We ran DD-PBE0 on HSE06 geometries on B on Ga's site next to Cd on Ga's site in wurtzite GaN in P63mc (charge 0, spin 1/2, about C1 symmetry, nucleus: Ga with 4 N at 1.91 to 2.04 Å, 2.04 Å from the atom with the most spin) (remark: the isotropic part lacks core polarization) and found that its A_iso(⁶⁹Ga) is -74.1 MHz and its dipolar hyperfine coupling T(⁶⁹Ga) (A∥ = A_iso + 2T) is -1.61 MHz. When F on O's site next to Fe on Ga's site in beta-Ga2O3 in C2/m (charge 0, spin 2, on the O site with 3 Ga at a mean 1.91 Å and the Ga site with 6 O at a mean 2.00 Å, about C1 symmetry, nucleus: Ga with 4 O at 1.81 to 1.86 Å, 3.37 Å from the atom with the most spin) is calculated with DFT-HSE06 (remark: the isotropic part lacks core polarization), the A_iso(⁶⁹Ga) is 10.0 MHz and the dipolar hyperfine coupling T(⁶⁹Ga) (A∥ = A_iso + 2T) is 0.70 MHz.